First-principles data

formula	symmetry	method	bulk modulus B [GPa]
Cd4InO5	I4/m	PBEsol	135
Ti2IrCuGe2	I-42d	r2SCAN	153
strontium arsenate	R-3m	r2SCAN	92
SrCuScTe3	Cmcm	r²SCAN+rVV10	47
La4Mg2P3S2	P-3m1	r²SCAN+rVV10	80
strontium tellurite	Pbca	r2SCAN	39
CaNd3Te4	I4/mmm	r2SCAN	57
MgCd2Sb2	P42/nmc	r²SCAN+rVV10	42
Hf2ZnSi2As2	P-4m2	PBEsol	116
Ni2(TeO3)F2	Pnma	r²SCAN+U	91
LiCuIn2Te4	I-42m	r²SCAN+rVV10	39
Ba3InP3	Cmce	r2SCAN	42
PrOs4P12	Im-3	r2SCAN	187
thallium(I) oxide	Fd-3m	r2SCAN	32
Ge4Te3S	R-3m	r²SCAN+rVV10	29
TbRe2	P63/mmc	r2SCAN	213